At the PET-MAD-S 1.6 (machine-learned potential) level, orthorhombic ordered AlP0.2As0.8 (space group Imm2, no. 44) shows a heat of formation of -0.64 eV/atom. At the AM05 level, tetragonal Ru5 Ta1 Ti4(1 1 0) surface (space group P4/mmm, no. 123) (film 8.7 angstroms in thickness) (remark: doubtful: it includes the strain energy of another functional's geometry) shows an E_surf of 2.86 J/m^2.